Computed values

Calculations on Pt substituting for Pd in La2PdAs2 (space group P63/mmc) (1 in 6) with MACE-MPA-0 (machine-learned potential) yield a substitution energy E_sub of -0.17 eV.
With DFT-HSE06, we obtain for the (110) surface of Mo2RhNi (space group Pmmm) (4.4 Å film) a workfunction of 4.78 eV.
With DFT-r2SCAN, we obtain for a neutral Mn antisite on the Fe site (site 2 of 2) in Fe₃MnN₄ (space group #121) (calculated in a cell of 32 atoms) (remark: doubtful) an electronic DOS in a window of about ±0.4 eV centered on the Fermi energy of 0.564 states/eV per atom, a degree of spin polarisation around EF of -10.62 %, a total spin moment per cell of 9.457 Bohr magnetons and a maximum site-projected spin moment of 2.274 Bohr magnetons.
Calculations on an Ag-on-Ru substitution (site 1 of 9) in Ir₇Ru₉ (space group #156) (Ag doping level: 11.1%) with DFT-PBEsol yield an electronic DOS in a window of about ±0.4 eV centered on the Fermi energy of 0.925 states/eV per atom.
Calculations on the (11-20) InSbO₃ surface (space group #160) (8.9 Å thick film) with DFT (LDA) yield a conduction band minimum below the vacuum level of 4.50 eV.
With rVV10, we obtain for Te₂Se (space group #160) an atomic volume of 32.1 Å^3/atom.
With LC-ωPBE, we obtain for PdMnO₄ (space group #14) a calculated largest eigenvalue gap in the neighborhood of the Fermi level of 6.608 eV, a calculated highest occupied to lowest unoccupied eigenvalue gap of 6.608 eV and a maximum site-projected spin moment of 2.827 Bohr magnetons.
With r2SCAN+D3(BJ), we obtain for a neutral Te antisite on the Se site (site 3 of 4) in Zr₃SSe₄Te (space group #156) (calculated in a cell of 36 atoms) an average outward breathing displacement of the defect's nearest neighbours of 0.064 Å and a displacement d_max of the most displaced host atom of 0.077 Å.
With DFT-HSE06, we obtain for a neutral Ge vacancy defect (site 2 of 2) in La₈Ge₅As (space group #82) (28-atom cell, μi = μi(pure element)) (remark: doubtful: it includes the strain energy of another functional's geometry) a formation energy E_f of 3.00 eV.
Calculations on a Mn-on-Pt substitution in A15 PtNb₃ (substitution level 1/8) with SevenNet-l3i5 (machine-learned potential) yield a substitution energy E_sub of 1.50 eV.
With r2SCAN+SOC, we obtain for TlTe (space group C2/c) (remark: doubtful) an electronic DOS in a window of about ±0.4 eV centered on the Fermi energy of 0.297 states/eV per atom.
With rVV10, we obtain for a Cr-on-Hf substitution in hexagonal HfB₂ (Cr doping level: 25%) an electronic DOS in a window of about ±0.4 eV centered on the Fermi energy of 0.330 states/eV per atom.
Calculations on the (100) NiRb₂Sb₂ surface (space group #63) (7.3 Å thick film) with vdW-DF3-opt1 (remark: doubtful: it includes the strain energy of another functional's geometry) yield a specific surface energy of 0.24 J/m².
With DFT-r2SCAN, we obtain for AuNa₅Br₂Cl₂ (space group #12) an electron effective mass of 0.62 m_e.
Calculations on the (110) Al₃RhRu₂ surface (space group #123) (6.3 Å thick film) with r2SCAN+D3(BJ) yield a calculated bandgap of 0.00 eV.
With DFT-r2SCAN, we obtain for the (100) ZnAcAsO surface (space group #129) (8.3 Å thick film) an ionization potential of 3.76 eV.
With DFT-r2SCAN, we obtain for an As-on-Sn substitution (site 3 of 3) in Sn₂CuAu (space group #2) (substitution level 1/12) a unit cell dimension a of 4.258 Å, a lattice parameter b of 5.257 Å, a lattice constant c of 11.20 Å, an average bond length at the dopant site (6 nearest neighbors) of 2.706 Å and a relative change in volume per atom of -0.855 %.
Calculations on a neutral Bi vacancy defect in InBiTe₃ (space group #2) (30-atom cell, μi = μi(pure element)) with DFT (LDA) yield a formation energy E_f of 1.03 eV.
With DFT-PBEsol, we obtain for BaCoGe (space group P4/nmm) a unit cell dimension a of 3.990 Å, a lattice constant c of 9.732 Å, a mass density of 5.764 g/cm^3, an average nearest-neighbor distance of 2.636 Å and a mean Ge–neighbor distance (4 nearest neighbors) of 2.322 Å.
With DFT-HSE06, we obtain for the (001) Sc₅Sb₄Te surface (space group #87) (8.7 Å thick film) a workfunction of 3.71 eV.
With mBEEF, we obtain for the (110) ZnNi₂V surface (space group #123) (7.2 Å thick film) (remark: doubtful: it includes the strain energy of another functional's geometry) a specific surface energy of 2.27 J/m².
With HSE06+D3(BJ), we obtain for an As-on-S substitution (site 1 of 7) in ordered TaSnS₃.₅Se₀.₅ (space group #156) (substitution level 1/28) an electronic DOS in a window of about ±0.4 eV centered on the Fermi energy of 0.257 states/eV per atom.
Calculations on InAu₂PdCo (space group #156) with r2SCAN+rVV10 yield an electronic DOS in a window of about ±0.4 eV centered on the Fermi energy of 0.462 states/eV per atom and a maximum site-projected spin moment of 2.141 Bohr magnetons.
Calculations on a neutral native Sc interstitial in ordered YSc₁.₅In₀.₅N₃ (space group #25) (calculated in a cell of 24 atoms) with DFT-r2SCAN yield a displacement d_max of the most displaced host atom of 0.764 Å.
With DFT-PBEsol, we obtain for a neutral Al antisite on the Mo site (site 1 of 2) in Al₂RuMo₅ (space group #115) (calculated in a cell of 32 atoms) an electronic DOS in a window of about ±0.4 eV centered on the Fermi energy of 0.536 states/eV per atom.
Calculations on IrMgRbCl₆ (space group #149) with DFT-HSE06 yield a calculated minimum direct band gap of 3.893 eV.
With DFT-PBEsol, we obtain for BaAu2SiS3Se (space group P1) a bulk modulus of 35 GPa.
Calculations on neutral Li at an interstitial site in HgRbCsF₆ (space group #156) (calculated in a cell of 27 atoms) with DFT-HSE06 yield an electronic DOS in a window of about ±0.4 eV centered on the Fermi energy of 0.560 states/eV per atom.
With DFT-r2SCAN, we obtain for a neutral Ge-on-Co antisite in Hf3Co4Ge2Si2 (space group Immm) (33-atom cell) an electronic DOS in a window of about ±0.4 eV centered on the Fermi energy of 0.466 states/eV per atom.
With DFT (LDA), we obtain for a nanosheet of AgC₄N₃ (space group #46) (layer count 2) (remark: doubtful) an electron effective mass of 4.92 m_e.
Calculations on a neutral Si antisite on the Cu site in ordered Ba₀.₅Ca₀.₅CuSi (space group #164) (calculated in a cell of 24 atoms) with optB86b-vdW yield an electronic DOS in a window of about ±0.4 eV centered on the Fermi energy of 0.520 states/eV per atom.
With DFT-r2SCAN, we obtain for a neutral Pd vacancy in TaPd (space group P4/mmm) (32-atom cell) an average outward breathing displacement of the defect's nearest neighbours of -0.027 Å and a displacement d_max of the most displaced host atom of 0.042 Å.